Computed values

Formula; Symmetry; Case; Functional; Remark; Result
SrLa₂Cu₃Ag₃; P-62m, no. 189; -0.8% uniaxial strain along [11-20]; TASK; -; electronic density of states near the Fermi level (within about 0.2 eV) 0.567 states/eV per atom
Bi₃O; P6₃/mcm, no. 193; -; DFT-LDA; doubtful; electronic density of states near the Fermi level (within about 0.2 eV) 0.302 states/eV per atom
Pb₃Ge₂Sn; I-4m2, no. 119; -; AM05; -; electronic density of states near the Fermi level (within about 0.2 eV) 0.258 states/eV per atom
Hf₂Ge; I4/mcm, no. 140; +3% uniaxial strain along [110]; WC; -; "electronic density of states near the Fermi level (within about 0.2 eV) 0.421 states/eV per atom; uniaxial normal stress (compression negative) 5.884 GPa"
Li₆Si; R-3m, no. 166; -; r2SCAN meta-GGA; -; electronic density of states near the Fermi level (within about 0.2 eV) 0.259 states/eV per atom
Co₃AgAl₄; P4/mmm, no. 123; at 1.5 GPa; DFT-LDA; -; electronic density of states near the Fermi level (within about 0.2 eV) 0.496 states/eV per atom
EuSrTi2O6; I-42m; at 2 GPa; r2SCAN meta-GGA; -; "electronic density of states near the Fermi level (within about 0.2 eV) 0.702 states/eV per atom; spin polarisation near the Fermi level 83.02 %; max. atomic spin moment ms 6.379 μ_B"
HfTaNb2W4; C2/m; -; r2SCAN meta-GGA; -; electronic density of states near the Fermi level (within about 0.2 eV) 0.920 states/eV per atom